With r2SCAN, we obtain for an O atom (bonded to 3 In and 1 Zn; 3.22 Å from the defect) at an O vacancy (charge 0; the missing O was bonded to 1 In, 1 Ga and 2 Zn; nearest metals Ga at 1.5 Å, Zn at 1.8 Å, In at 2.3 Å, Zn at 2.6 Å and Ga at 3.4 Å) in a-InGaZnO4 obtained at a quenching rate of 270 K ps⁻¹ (remark: not checked against measurements; a learned potential made the glass; the structure isn't a minimum in HSE06; includes a lasting rearrangement of the glass; with the core hole its sign may differ) a ΔEB(O 1s, initial state) with respect to the pristine-film O average of -0.32 eV and an initial-state contribution to the O 1s binding energy shift, referenced to the same atom with no defect present of 0.06 eV.